RaGa2Br6 in R3 / mTASK (remark: doubtful) / hole conductivity effective mass (directional harmonic mean) 2.560 m0
KTlInF7 in Amm2 / vdW-DF2 (remark: doubtful) / hole conductivity effective mass (directional harmonic mean) 4.033 m0
strontium calcium germanide (SrCaGe) in F-43m / PBEsol+D3(BJ) / hole conductivity effective mass (directional harmonic mean) 0.572 m0
LuOBr in R-3m / r2SCAN+D3(BJ) / hole conductivity effective mass (directional harmonic mean) 1.698 m0
ZrTi3Ni4In2Sb2 in C2 / DFT (PBEsol) (remark: doubtful) / hole conductivity effective mass (directional harmonic mean) 0.909 m0
ordered Sc2Se1.5Te1.5 in C2/m / GLLB-SC / hole conductivity effective mass (directional harmonic mean) 0.373 m0
barium strontium scandium oxide (BaSr2Sc2O6) in I4/mmm / DFT (r2SCAN) / hole conductivity effective mass (directional harmonic mean) 1.367 m0
ordered Mo0.5W0.5SSe in P2/m / DFT (LDA) / hole conductivity effective mass (directional harmonic mean) 0.900 m0
PdCsO6I in P312 / DFT (PBEsol) (remark: doubtful) / hole conductivity effective mass (directional harmonic mean) 5.152 m0
SbSeCl in R-3m / DFT (LDA) / hole conductivity effective mass (directional harmonic mean) 1.333 m0
calcite-type InBO3 / DFT (LDA) / hole conductivity effective mass (directional harmonic mean) 1.518 m0
CdNiF4 in Cmmm / r2SCAN+rVV10 (remark: doubtful) / hole conductivity effective mass (directional harmonic mean) 9.322 m0
ordered In0.5Ga0.5S0.5Se0.5 in Cm, nanosheet, number of layers: 2 / r2SCAN+D3(BJ) / hole conductivity effective mass (directional harmonic mean) 1.687 m0
Al4NPAs2 in I-42m / WC (remark: doubtful) / hole conductivity effective mass (directional harmonic mean) 0.353 m0
sodium gallium iodide (Na3GaI4) in I4/mmm / BEEF-vdW / hole conductivity effective mass (directional harmonic mean) 0.390 m0
ordered In0.1Ga0.1Al0.8N in P4/m / DFT (r2SCAN) / hole conductivity effective mass (directional harmonic mean) 1.581 m0 / formation energy referenced to the I4/m phases of GaAl4N5 and InAl4N5 11.54 meV per atom